compound  symmetry  system  method  remark  result
BiTaCaO₆  F-43m, cubic  -  MACE-MPA-0+D3(BJ) (machine-learned potential)  -  softest optical mode frequency at q = 0 (negative if unstable) -204.4 cm^-1
Sn₂LaKO₆  P4/mmm, tetragonal  -  PBE+U  -  calculated minimum vertical band gap 2.130 eV
ZrNbCN  P4mm  P4mm order with 17% unlike pairs  PBE  -  cell volume per atom 12 Å³/atom
CoPdF4  Cmmm  +0.5% biaxial strain in the (001) plane  PBE  -  cell volume per atom 13 Å³/atom
Sn₃Hf₃N₈  R-3m, rhombohedral  (11-20) in-plane biaxial strain of -2%  r2SCAN+rVV10  -  calculated minimum vertical band gap 0.721 eV
In3NPAs  P3m1  -  PBE  -  formation enthalpy 0.0 eV per atom
Bi₄Ag₄Hf₂SrBa  R3m, rhombohedral  -  PBE  doubtful  density of states within about 0.4 eV of the Fermi energy 0.546 states/eV per atom
TiRuCN  P3m1, trigonal  -  PBE  -  density of states within about 0.2 eV of the Fermi energy 0.566 states/eV per atom
KCsH₄SO₅  Cm, monoclinic  -  PBEsol+D3(BJ)  -  calculated minimum vertical band gap 4.275 eV
WVO₅  I4mm, tetragonal  -  r²SCAN  -  density of states within about 0.2 eV of the Fermi energy 0.317 states/eV per atom
Ge3Hf3N8  P-6  +1% biaxial strain in the (0001) plane  HSE06  -  calculated minimum vertical band gap 2.870 eV
TaBiF₈  Cmmm, orthorhombic  P = 1.5 GPa  vdW-DF-cx  -  calculated minimum vertical band gap 3.201 eV
Ge₂ScGaTe₅  P3m1, trigonal  -  LDA  -  total DOS at the Fermi energy 0.439 states/eV per atom
Sn₂NiCu₃Ag₂  Pm, monoclinic  -  PET-OMat-S (machine-learned potential)  -  softest optical mode frequency at q = 0 (negative if unstable) 65.85 cm^-1
ZnPbSeTe  R3m, rhombohedral  -  SevenNet-l3i5 (machine-learned potential)  -  formation enthalpy -0.4 eV per atom
SnGeS2  Pmn21  +3% shear strain between [001] and [010]  HSE06@PBE  -  calculated energy band gap 1.2 eV
CrLiSiO₄  Pnma, orthorhombic  -  PBE+U  -  net magnetization 0.4 μB per atom
ordered AlAs₀.₅Sb₀.₅  P3m1, trigonal  (0001) in-plane biaxial strain of -3%  PET-OMat-S (machine-learned potential)  -  E(ε) − E(0) 19.68 meV per atom; mean in-plane stress σ_∥ (positive = tensile) -4.028 GPa
Ga₂MnTi  Cmmm, orthorhombic  -  PBEsol  -  longest Ga–neighbour distance in the first coordination sphere 2.768 Å
In2GaPAs2  P3m1  +3% uniaxial strain along [0001], other dimensions held  PBEsol  without LO-TO splitting  highest-frequency Γ mode without LO–TO splitting 298 cm^-1
Al₅Ti₃  Pmmm, orthorhombic  (010) in-plane biaxial strain of +2%  PBEsol  -  cell volume per atom 16 Å³/atom
zinc-blende germanium carbide  -  (001) in-plane biaxial strain of +1%  PBEsol  -  ⟨ε_∞⟩ 8.052; directionally averaged long-wavelength refractive index 2.838; extraordinary minus ordinary refractive index -0.026
MgNb₂O₆ (magnesium niobate)  Cmmm, orthorhombic  -  PBE  doubtful: it includes the strain energy of another functional's geometry  total-energy difference E − E(ordered P42/mnm) 32.23 meV per atom
CuNbZrLi  Pmm2, orthorhombic  -  r²SCAN  -  calculated energy band gap 0.0 eV